| formula | space group | case | method | result |
|---|---|---|---|---|
| Ac2PbAt2 | R-3m | - | HSE06 | calculated electronic band gap 0.7 eV |
| monoclinic Ca<sub>2</sub>Os<sub>3</sub>B<sub>5</sub> | C2 | - | r2SCAN | N(E<sub>F</sub>) including spin-orbit coupling 0.33 per eV per atom; cohesive energy E<sub>c</sub> including the spin-orbit interaction 6.28 eV per atom |
| cubic Ac<sub>4</sub>Al<sub>3</sub>VO<sub>12</sub> | Im-3m | - | HSE06 | calculated band gap including spin-orbit coupling 3.05 eV |
| monoclinic Pd<sub>2</sub>Al<sub>5</sub> | C2/c | - | r2SCAN | E<sub>f</sub> -0.5 eV per atom |
| hexagonal Ba<sub>3</sub>Sr<sub>3</sub>In<sub>2</sub>Ga | P-62m | - | r2SCAN | slope of ln(magnetic moment) vs. ln(volume) 0.71; bulk modulus 19.3 GPa |
| monoclinic Y<sub>6</sub>Sb<sub>2</sub>TeSe<sub>3</sub> | C2/m | Sb-121 Moessbauer spectrometry | r2SCAN+rVV10 | isomer shift at Sb nuclei (InSb standard) 1.71 mm/s; eQV_zz(Sb) -0.71 mm/s; V<sub>zz</sub> at the Sb nucleus 1.63 ×10²¹ V/m²; asymmetry parameter of the electric field gradient at Sb 0.39 |
| Sr5Se7 | P-1 | - | r2SCAN+rVV10 | d<sub>NN</sub>(Se–Se) 2.41 Å; NN Sr–Se separation 3.01 Å |
| hexagonal MoFeP<sub>2</sub> | P6<sub>3</sub>/mmc | - | r2SCAN | optical absorption per unit volume of a small spherical particle in water between 400 and 700 nm 11 μm²/μm³; optical absorption per unit volume of a small spherical particle in water between 700 and 1350 nm 5.4 μm²/μm³ |